At the GGA-PBEsol level, the (111) surface of L12 Au3Ni (space group Pm-3m) (9.2 Å film) shows a surface energy γ of 1.14 J/m^2.

At the GGA-PBEsol level, a (010)-oriented Hg₂SSe surface (space group Cm, #8) (8.5 Å slab) shows a surface energy γ of 0.17 J/m^2.

According to SevenNet-0 (machine-learned potential), a (110)-oriented AuCoMn₂ surface (space group P4/mmm, #123) (8.4 Å slab) (remark: not the ground state) has a surface energy γ of 1.08 J/m^2.

At the PET-MAD-S 1.6 (machine-learned potential) level, a (101̄0)-oriented wurtzite InN surface (9.1 Å slab) shows a surface energy γ of 1.40 J/m^2.

According to PET-OMat-S (machine-learned potential), the (001) surface of ε-FeSi (space group P213) (11.0 Å film) has a surface energy γ of 2.22 J/m^2.

According to PET-OMat-S (machine-learned potential), a (0001)-oriented Co₂Mn surface (space group P3̄m1, #164) (17.8 Å slab) has a surface energy γ of 2.16 J/m^2.

According to MACE-MPA-0 (machine-learned potential), the (010) surface plane of scotlandite (PbSO₃) (8.0 Å slab) has a surface energy γ of 0.26 J/m^2.

At the r²SCAN level, a (112̄0)-oriented In₂PAs surface (space group R3m, #160) (10.6 Å slab) (remark: doubtful: it includes the strain energy of another functional's geometry) shows a surface energy γ of 0.63 J/m^2.

According to r²SCAN, a (101)-oriented Mn₂BaSb₂ surface (space group I4/mmm, #139) (4.2 Å slab) (remark: not the ground state; doubtful: it includes the strain energy of another functional's geometry) has a surface energy γ of 0.64 J/m^2.

According to DFT-LDA, a (100)-oriented LiP₅ surface (space group Pna2₁, #33) (10.5 Å slab) (remark: doubtful: it includes the strain energy of another functional's geometry) has a surface energy γ of 0.82 J/m^2.

At the r²SCAN level, a (001)-oriented Mo surface (space group Im3̄m, #229) (9.5 Å slab) (remark: doubtful: it includes the strain energy of another functional's geometry) shows a surface energy γ of 3.43 J/m^2. As measured, Mo (bcc, Im-3m) has a mean surface energy of 2.2 J/m².

At the GGA-PBEsol level, a (100)-oriented AlGa₄P₅ surface (space group Imm2, #44) (3.9 Å slab) (remark: doubtful: it includes the strain energy of another functional's geometry) shows a surface energy γ of 0.73 J/m^2.

At the GGA-PBE level, a (010)-oriented γ-TeO₂ surface (space group P2₁2₁2₁, #19) (7.7 Å slab) shows a surface energy γ of 0.27 J/m^2.

According to r²SCAN, a (010)-oriented Si₂C surface (space group C222₁, #20) (7.3 Å slab) (remark: doubtful: it includes the strain energy of another functional's geometry) has a surface energy γ of 1.58 J/m^2.

At the r2SCAN+rVV10 level, a (010)-oriented MoGeSi surface (space group Fdd2, #43) (8.8 Å slab) (remark: doubtful: it includes the strain energy of another functional's geometry) shows a surface energy γ of 1.79 J/m^2.

According to PET-MAD-S 1.6 (machine-learned potential), a (010)-oriented Mg₂SrBa surface (space group Cm, #8) (4.1 Å slab) has a surface energy γ of 0.49 J/m^2.

According to DFT-LDA, a (010)-oriented MnP-type PtSi surface (3.6 Å slab) (remark: doubtful: it includes the strain energy of another functional's geometry) has a surface energy γ of 1.47 J/m^2.

According to GGA-PBE, the (010) surface of GaAl2AsSb2 (space group Imm2) (19.1 Å film) (remark: doubtful: it includes the strain energy of another functional's geometry) has a surface energy γ of 0.56 J/m^2.

At the PET-OMat-S (machine-learned potential) level, a (001)-oriented rock-salt TaC surface (9.0 Å slab) shows a surface energy γ of 1.18 J/m^2. In experiments on TaC (phase not stated), the mean surface energy is 1.29 J/m² (1373 K).

According to GGA-PBEsol, a (112̄0)-oriented BiMn surface (space group P6₃/mmc, #194) (8.4 Å slab) has a surface energy γ of 0.91 J/m^2.

According to PET-OMat-S (machine-learned potential), a (100)-oriented ThCr2Si2-type Ir₂YSi₂ surface (12.0 Å slab) has a surface energy γ of 1.98 J/m^2.

According to GGA-PBEsol, a (010)-oriented AlInP₂ surface (space group Pmc2₁, #26) (13.8 Å slab) has a surface energy γ of 0.67 J/m^2.

According to GGA-PBE, a (111)-oriented antifluorite K₂Te surface (14.3 Å slab) has a surface energy γ of 0.14 J/m^2.

At the GGA-PBEsol level, a (112̄0)-oriented Ga₃PAsSb surface (space group P3m1, #156) (8.1 Å slab) shows a surface energy γ of 0.58 J/m^2.

At the optB88-vdW level, a (112̄0)-oriented Si₂CGe surface (space group P6₃mc, #186) (6.9 Å slab) shows a surface energy γ of 0.44 J/m^2.

According to DFT-LDA, a (001)-oriented C49 TiSi₂ surface (space group Cmcm, #63) (10.6 Å slab) has a surface energy γ of 1.91 J/m^2.

According to GGA-PBEsol, a (100)-oriented Os₂LuSi₂ surface (space group I4/mmm, #139) (8.2 Å slab) has a surface energy γ of 2.68 J/m^2.

According to GGA-PBEsol, the (100) surface of SiO2 (space group Pna21) (10.2 Å film) has a surface energy γ of 2.05 J/m^2. As measured, SiO2 (amorphous) has a mean surface energy of 0.27 J/m² (surface enthalpy).

At the RPBE level, the (100) surface of InBi (space group P4/nmm) (7.3 Å film) shows a surface energy γ of 0.31 J/m^2.

According to MEAM (force field), a (311)-oriented fcc Pd surface (10.5 Å slab) has a surface energy γ of 1.73 J/m^2. As measured, Pd (fcc, Fm-3m) has a mean surface energy of 2.1 J/m².

According to PET-OMat-S (machine-learned potential), a (010)-oriented MoWO₅ surface (space group Amm2, #38) (5.6 Å slab) has a surface energy γ of 0.77 J/m^2.

At the GGA-PBE level, a (112̄0)-oriented AgLiH₃ surface (space group R3c, #161) (5.0 Å slab) shows a surface energy γ of 0.19 J/m^2.